Calculated properties

* Ga2 Mg1 Te4 (space group I-4): r2SCAN+rVV10 n-type DOS effective mass 0.48 m_0, electron effective density of states (Nc) at room temperature 8.4e+18 cm^-3, energy separation between the two lowest conduction bands 0.01 eV, effective mass of a hole (m*h) 0.82 m_0, valence band DOS mass 2.7 m_0, effective DOS Nv (T = 300 K) 1.1e+20 cm^-3
* Rb3CaHg2F9 (space group P-3m1): r2SCAN n-type DOS effective mass 0.55 m_0, electron effective density of states (Nc) at room temperature 1e+19 cm^-3, energy separation between the two lowest conduction bands 2.41 eV, effective mass of a hole (m*h) 2.7 m_0, valence band DOS mass 12 m_0, effective DOS Nv (T = 300 K) 9.9e+20 cm^-3